Calculations on a Si atom (bonded to 1 H at 1.46 Å, 1 O at 1.64 Å and 2 Si at 2.35 to 2.36 Å; 0.7 Å into the Si from the interface) in a stack of SiO2 on Si(001) under 1.5% biaxial tension with HSE06 (remark: one small model of the interface) yield a q_Si (IAO, ground state) of 0.69 e.